DFT results

| compound | space group | method | average electron effective mass [m₀] | observed |
|---|---|---|---|---|
| Cs4RbH5 | R-3m | r²SCAN+rVV10 | 0.50 | - |
| Ba2SnTe2F2 | P-4m2, no. 115 | r²SCAN+rVV10 | 1.20 | - |
| Cs2LiInP2 | Ibam | r²SCAN+rVV10 | 0.64 | - |
| In2Se3 | P-3m1, no. 164 | r²SCAN+rVV10 | 0.25 | In2Se3 (phase not stated): electron mass = 0.24 m_e |
| KCuHfS3 | Cmcm, no. 63 | r2SCAN | 0.74 | - |
| BaP4O11 | P2_1/c, no. 14 | r2SCAN | 0.60 | - |
| BaCu2Sb2Se6 | P-1, no. 2 | r²SCAN+rVV10 | 0.36 | - |
| CsCrO3F | Cc, no. 9 | r2SCAN | 14.00 | - |
| LiNpBr5 | C2/c, no. 15 | r²SCAN+rVV10 | 18.00 | - |
| Ce2PuS6 | Immm, no. 71 | r2SCAN | 16.00 | - |
| AsSeS | P21 | r²SCAN+rVV10 | 0.88 | - |
| KNaSn2F6 | R3, no. 146 | r2SCAN | 0.76 | - |